Calculations on Ga-site Hf (Hf_Ga) in alpha-Ga2O3 with HSE06 yield a distance from the Hf atom to its nearest neighbour, O (charge +1) of 1.99 Å and a displacement of the Hf atom from the lattice site (charge +1) of 0.04 Å.

With r2SCAN-D4//ωB97X-D3(BJ), we obtain for the gas-phase dissociation P(OMe) → P + OCH3 (remark: not checked against measurements) a bond dissociation energy at 0 K of 3.19 eV.

With HSE06 on r2SCAN geometries, we obtain for an O atom (bonded to 3 Zn; 3.63 Å from the defect) at an O vacancy (charge 0; the missing O was bonded to 1 Ga and 3 Zn; nearest metals Zn at 1.4 Å, Zn at 1.6 Å, Zn at 2.0 Å, Ga at 2.5 Å and Zn at 2.9 Å) in non-crystalline In–Ga–Zn oxide with [In]:[Ga]:[Zn] = 1:3:6 (remark: such values missed their lab check; a learned potential made the glass) a quadrupole coupling C_Q of ¹⁷O of 4.21 MHz.

With harmonic transition-state theory on RPBE//rev-vdW-DF2, we obtain for the reaction Ru(PhEt)(chd)* + O* → Ru(PhEt)* + cyclo[CH(O)CH2CH2CHCHCH]* on Ru(10-15) (PhEt: ethylbenzene, chd: 1,3-cyclohexadiene) (remark: the barrier may be far too high, as the path may not begin at the reactant's lowest pose; the path may not begin at the reactant's pose; DFT didn't follow the whole path) a log10 of the backward rate constant in s⁻¹ (300 °C, per site at unit coverages) of -9.8.

Calculations on C49 TiSi2 (r2SCAN structure, axes a < c < b) with HSE06 yield a mean Fermi velocity of 5.95 ×10⁵ m/s.

Calculations on the reaction [C5H9O2]* + Ru(tmm)(CO)3 → [C5H9O2]Ru(tmm)(CO)2* + CO (Ru(tmm)(CO)3 = tricarbonyl(trimethylenemethane)ruthenium) at a full inhibitor layer of pivalic acid (bound by tBuCOOH + OH* → C5H9O2* + H2O; 0.7 per nm²) on methylated amorphous SiO2 (a model of SiOCH), with 2.8 Si-CH3 and 1.4 OH per nm² (1.45 nm² cell, gas at 10 Pa) with transition-state theory on HSE06-D3(BJ)//r2SCAN+rVV10 (remark: not checked against measurements; an unconfirmed saddle; one patch of a glass that a learned potential made; the slab may have a lower form; with estimated vibrations) yield a log10 of the net rate per site in s⁻¹, ignoring competing reactions (150 °C) of -19.8, a log10 of the net rate per site in s⁻¹, ignoring competing reactions (250 °C) of -16.2 and a log10 of the net rate per site in s⁻¹, ignoring competing reactions (350 °C) of -13.6.

With r2SCAN-D4//ωB97X-D3(BJ), we obtain for the gas-phase dissociative electron attachment e⁻ + Ta(NtBu)(NH2)2 → Ta(NH2)2⁻ + NtBu (remark: not checked against measurements) a thermochemical threshold energy at 0 K of 5.85 eV.

Calculations on thermal ALD of NbSi2 on Si-terminated NbSi2(10-12) from NbCl5, then Si3H8 (doses: 10 Pa for 2 s then 100 Pa for 10 s, with 5 s purges) with a mean-field microkinetic model on optB88-vdW//rev-vdW-DF2 (worse than guessing on published processes) (remark: this model missed its lab check; some by-products' volatility is assumed; saturation is unsure, as dense layers rebuild the surface; no growth of NbSi2; that may be false, as this functional puts deposition too far uphill; the outcome rests on a by-product's vapour pressure, which is very unsure) yield a net Nb growth per cycle (100 °C) of 0.00 atoms/nm² and a net Si growth per cycle (100 °C) of 0.00 atoms/nm².

Calculations on Mo(N(CH3)2)4 adsorbed on Mo(110) precovered with 11.4 H per nm² (1.75 nm² cell) with rev-vdW-DF2 (remark: this method missed its lab check on clean surfaces; an adsorbed state may be short-lived) yield a change in adsorption energy from the clean surface (positive if weaker) of 1.09 eV.

Calculations on interstitial C in MgO (space group Fm-3m) (in the lowest form on its migration path) with PBEsol (remark: not checked against measurements) yield a relaxation volume (charge +4, Fermi level at the valence band top) of 27.8 Å³ and a relaxation volume (charge +4, Fermi level at the conduction band bottom) of 66.8 Å³.

With r2SCAN+rVV10, we obtain for one Mn atom on free-standing monolayer InSe with one Se vacancy in the upper face (where it lands from below) (remark: this method missed its lab check) a height above the sheet's mid-plane of -4.09 Å.

With r2SCAN molecular dynamics, we obtain for one impact of a neutral 50 eV Ar atom on bare W(110) (incident along the normal, aimed at a point 0.1 Å from the highest W atom, on a line that passes 0.10 Å from W at the top and 1.48 Å from W 2.1 Å below the top, slab at 0 K, depths below the host's highest atom, negative above it) (remark: one trajectory, not a mean) a depth of the projectile (at 27.1 fs) of -1.51 Å, a depth of the projectile (at 33.6 fs) of -2.16 Å, a depth of the projectile (at 39.7 fs) of -2.80 Å, a depth of the projectile (at 45.8 fs) of -3.43 Å and a depth of the projectile (at 51.8 fs) of -4.07 Å.